formula & symmetry & system & functional & remark & result \\
\hline
C2NVZr2 & I4/mmm & - & MACE-MPA-0 (machine-learned potential) & - & shear modulus (Hill average) 157.6 GPa; Young's modulus (Hill average) 388.6 GPa; elastic constant C11 441.0 GPa; elastic constant C12 126.5 GPa; elastic constant C13 129.8 GPa; elastic constant C33 535.5 GPa \\
Ba2Br2CN2 & C2/m & -1.5% (001) biaxial strain & r2SCAN meta-GGA & - & volume 26.7 Å³/atom \\
CdGe2O10Si2Zn & C2 & - & DD-RSH-CAM & - & theoretical band gap 5.85 eV \\
niobium oxide NbO & Pm-3m & +1% strain along [111], no Poisson relaxation & DFT (PBEsol) & - & resistivity times mean free path, ρλ (along c) 10.38 10⁻¹⁶ Ω m²; energy relative to the unstrained cell 1.572 meV/atom; uniaxial stress, positive in tension 4.055 GPa \\
silver gallium chloride AgGaCl4 & I-4 & - & DFT (PBEsol) & - & formation energy -0.94 eV/atom \\
V5FeRu2 intermetallic & Cmmm & - & PBEsol+DMFT & - & theoretical band gap 0.00 eV \\
BaHCl2 & P2/m & - & DFT (PBEsol) & - & bulk modulus 34 GPa \\
barium strontium tungsten oxide Ba2SrWO6 & Fm-3m & - & r2SCAN meta-GGA & - & density 6.680 g/cm³; mean distance to the nearest neighbour 2.194 Å; lattice constant a 8.611 Å; mean distance from the Sr site to its 6 nearest neighbours 2.385 Å \\
CdGaSbTe & R3m & +2.25% (0001) biaxial strain & B3PW91 & - & volume 33.2 Å³/atom \\
As5In6Sb & P-4m2 & - & DFT (PBEsol) & - & shear modulus (Hill average) 24.78 GPa; Young's modulus (Hill average) 64.33 GPa; elastic constant C11 90.83 GPa; elastic constant C12 26.73 GPa; elastic constant C13 42.11 GPa; elastic constant C33 74.36 GPa \\
TiAl3 & Pm-3m & on the lattice of TiRu3 & r2SCAN meta-GGA & - & lowest optical phonon at the zone centre (negative if imaginary) 314.1 cm⁻¹ \\
titanium gallium nitride Ti2GaN & R3m & - & r2SCAN meta-GGA & - & lowest optical phonon at the zone centre (negative if imaginary) 122.2 cm⁻¹ \\
molybdenum phosphide MoP & P-6m2 & - & DFT (PBEsol) & - & resistivity from phonons at 300 K (in the basal plane) 11.42 μΩ cm; resistivity from phonons at 300 K (along c) 8.339 μΩ cm; electron-phonon coupling constant λ 0.268; electrons' mean free path at 300 K 11.23 nm \\
YTiPdCu intermetallic & F-43m & - & HISS & without LO-TO splitting & highest zone-center phonon frequency 200 cm-1 \\
cubic AsB & - & +1.6% [110] uniaxial strain & GFN1-xTB (tight binding) & - & energy relative to the unstrained cell 3.187 meV/atom; uniaxial stress, positive in tension 4.793 GPa \\
magnesium zinc oxide Mg6ZnO7 & I4/mmm & - & mBJ & - & mean electron effective mass 0.53 m_e \\
Fe3SnAl2 intermetallic & P4/mmm & same cell size and shape as Fe3GaAl2 & PBEsol+DMFT & - & largest lasting moment of a d shell in the paramagnet 0.498 μB; largest instantaneous moment of a d shell 1.664 μB; mass enhancement of the quasiparticles 1.554 \\
Sc2CdIn & Fm-3m & - & SevenNet-0 (machine-learned potential) & - & volume 22.6 Å³/atom \\
rubidium sodium magnesium phosphide RbNaMg2P2 & P4mm & - & r2SCAN meta-GGA & - & mean lattice thermal conductivity at 300 K 1.804 W/(m K); lattice thermal conductivity across the c axis at 300 K 2.353 W/(m K); lattice thermal conductivity along the c axis at 300 K 0.705 W/(m K); mean lattice thermal conductivity at 300 K with a single isotope of each element 1.820 W/(m K) \\
aluminum platinum phosphide AlPt5P & P4/mmm & - & HSEsol & - & density of states within about 0.2 eV of the Fermi level 0.096 states/eV per atom \\
NbGe2 & I4/mmm & on the lattice of VGe2 & PET-OMat-S (machine-learned potential) & without LO-TO splitting & highest zone-center phonon frequency 240 cm-1 \\
Hf3Sc3Ru4Ga2 intermetallic & I4/mmm & - & PET-OMat-S (machine-learned potential) & - & bulk modulus 131 GPa \\
NbVTa2 intermetallic & Fm-3m & - & HSE06 hybrid DFT & - & theoretical band gap 0.00 eV \\
AgCuAl2Se4 & I-4 & at 4 GPa & HSE06 hybrid DFT & - & volume 22.0 Å³/atom \\
lead mercury tin selenide Pb2HgSn3Se6 & C2/m & -1% [010] uniaxial strain & PET-MAD-S 1.6 (machine-learned potential) & - & volume 28.4 Å³/atom \\
Ba6NaCd2In3 & Immm & - & DFT (PBEsol) & - & density of states within about 0.4 eV of the Fermi level 0.796 states/eV per atom \\
cesium potassium zinc antimonide Cs2K2ZnSb2 & R-3m & - & DFT (PBEsol) & - & elastic constant C13 4.08 GPa; elastic constant C33 31.93 GPa; elastic constant C44 3.92 GPa; Poisson's ratio (Hill average) 0.277; longitudinal speed of sound in a polycrystal 2.421 km/s; transverse speed of sound in a polycrystal 1.345 km/s \\
ScRhPtIn intermetallic & I-4m2 & - & DFT (PBEsol) & - & bulk modulus 168 GPa \\
TiNiB & Cmcm & - & DFT (PBEsol) & - & phonon-limited resistivity at 300 K 16.1 μΩ cm \\
Li3Se2TaTe2 & Cmm2 & +0.75% [010] uniaxial strain & DFT (PBEsol) & - & volume 32.2 Å³/atom \\
MnFeB2 & Amm2 & +4.5% biaxial strain in the (001) plane & DFT-LDA & - & theoretical band gap 0.00 eV \\
CaYAg2Ga4 intermetallic & Amm2 & - & r2SCAN meta-GGA & - & phonon-limited resistivity at 300 K 24.8 μΩ cm \\